PBEsol gives CaBiS2Br [C2/m] a transverse sound velocity v_t of the polycrystalline aggregate of 1.942 km s⁻¹ and a Debye temperature (elastic) of 216.0 K.
HISS predicts that CaBi2O4 [C2/m] has a calculated band-gap energy of 3.34 eV.
PBEsol predicts that Zr3C2 [P-3m1] (remark: without LO-TO splitting) has a highest phonon wavenumber at q = 0 (without LO–TO splitting) of 575 1/cm.
r2SCAN+rVV10+SOC gives ordered CuGaTe1.5S0.5 [C2] a V/N of 24.6 Å^3/atom.
r²SCAN predicts that famatinite-type In0.75Ga0.25As [I-42m] has a heat of formation of -0.40 eV/atom.
r²SCAN gives ordered Ca2Mg0.5Zn0.5PAs [Cm] a heat of formation of -1.21 eV/atom.
sX-LDA predicts that Bi4P2S3 [P-3m1] (remark: doubtful) has a direction-averaged hole mass m_h (harmonic mean) of 0.814 m_0.
HSE06 predicts that MgZnS2 [I-42d] (+3% uniaxial strain along [110]) has a calculated band-gap energy of 3.76 eV.
SG4 predicts that BaPt2Cu3 [P6/mmm] has a calculated band-gap energy of 0.00 eV.
PET-OMat-S (machine-learned potential) gives CGe3 [P-4m2] a second-order elastic constant C44 of 72.91 GPa, a Poisson's ratio (Voigt–Reuss–Hill average) of 0.266, a Vickers hardness predicted by an empirical model of 7.668 GPa, a longitudinal acoustic velocity (polycrystalline average) of 5.394 km s⁻¹, a transverse sound velocity v_t of the polycrystalline aggregate of 3.044 km s⁻¹ and a Debye temperature (elastic) of 388.9 K.
SCAN predicts that ordered Ga0.5Al0.5N [R3m] ((0001) biaxial strain, ε_∥ = +2%, ε_⊥ = 0) has a calculated band-gap energy of 2.91 eV.
r2SCAN+D3(BJ) gives AlSiS [R-3m] (at 4 gigapascals) a V/N of 19.8 Å^3/atom.
PBEsol predicts that MoPt3 [P4/mmm] has a Debye temperature (elastic) of 342.4 K.
r²SCAN predicts that hcp Ru [P63/mmc] (-3% uniaxial strain along [11-20]) (remark: doubtful) has a strain energy E_s of 21.95 meV atom⁻¹.
r2SCAN+rVV10 gives Mn2InGe [I4mm] an electronic density of states near the Fermi level (within about 0.2 eV) of 0.453 states/eV per atom, a mean Fermi speed of 6.315 10⁵ m/s, a spin polarisation of the electronic states near the Fermi level of -7.71 % and a largest atomic spin magnetic moment of 3.725 Bohr magnetons.
PBEsol predicts that AuAgS4 [P2/c] (remark: without LO-TO splitting) has a highest phonon wavenumber at q = 0 (without LO–TO splitting) of 453 1/cm.
HSE06 predicts that B2PSb [P-4m2] (at the lattice parameters of B2PAs) has a calculated band-gap energy of 1.03 eV.
PBEsol gives AgAl3As2Te2 [P-4m2] (ε_biax = -1.6% in the (100) plane) a strain energy E_s of 4.669 meV atom⁻¹ and a mean in-plane stress σ_∥ (positive = tensile) of -1.789 GPa.
TPSS gives NbWV4 [F-43m] an electronic density of states near the Fermi level (within about 0.2 eV) of 0.487 states/eV per atom.
HSE06 predicts that InVO4-V has a calculated smallest direct gap of 3.038 eV.
r2SCAN+rVV10 gives ordered Mg0.75Zn0.25S0.75Te0.25 [Pm] a direction-averaged hole mass m_h (harmonic mean) of 0.409 m_0.
r²SCAN gives LaCuO3 [R-3c] (remark: without LO-TO splitting) a highest phonon wavenumber at q = 0 (without LO–TO splitting) of 592 1/cm.
WC gives Zr2RuIn [P4/mmm] (at 8 gigapascals) an electronic density of states near the Fermi level (within about 0.2 eV) of 0.777 states/eV per atom and a mean Fermi speed of 2.733 10⁵ m/s.
PBEsol+DMFT gives CV2 [P-3m1] (shear strain of +3.6% between the [0001] and [1-100] directions) a highest long-lived on-site d-electron moment in the paramagnetic (PM) phase of 0.080 Bohr magnetons, a highest instantaneous on-site magnetic moment of the d electrons of 1.770 Bohr magnetons and a QP mass enhancement of 1.200.